CaGeO3 in I4/mcm | HSE06 | calculated band-gap energy: 3.5 eV
CuIn2AsS2 (100) in I-4m2, slab thickness = 6.1 Å | r2SCAN | calculated band-gap energy: 0.0 eV
ScRu2P2 in I4/mmm, (100) surface, 7.9 Å film | HISS | calculated band-gap energy: 0.0 eV
MnIr2Al4 (0001) in R-3m, slab thickness = 20.1 Å | optB88-vdW | calculated band-gap energy: 0.0 eV
YCoGe2 (001) in Cmcm, slab thickness = 8.2 Å | HSE06 | calculated band-gap energy: 0.0 eV
HfTiPt3 in Cmcm | r2SCAN | calculated band-gap energy: 0.0 eV
Ti5Se4 in I4/m | HSEsol | calculated band-gap energy: 0.0 eV
TaMo2CN2 (11-20) in P-6m2, slab thickness = 8.7 Å | PBEsol | calculated band-gap energy: 0.0 eV
Ag2HgSiSeTe3 in Cm | HSE06 | calculated band-gap energy: 0.9 eV
PtAgBi2 (10-10) in P-3m1, slab thickness = 3.8 Å | BLYP | calculated band-gap energy: 0.0 eV
RbGaSbH in P3m1, (11-20) surface, 6.5 Å film | N12 | calculated band-gap energy: 1.1 eV
CaZnGe (11-20) in P63/mmc, slab thickness = 8.5 Å | HSE06 | calculated band-gap energy: 0.6 eV
In5PAs2Sb2 (100) in I-4m2, slab thickness = 6.6 Å | r2SCAN | calculated band-gap energy: 0.4 eV
Rb4NiO4 in C2/m, (010) surface, 6.3 Å film | HSE06 | calculated band-gap energy: 1.6 eV
Sc2V2As3PO16 in Cm | HSE06 | calculated band-gap energy: 3.3 eV
Mg2Ti4CN (11-20) in P-3m1, slab thickness = 6.1 Å | PBEsol | calculated band-gap energy: 0.0 eV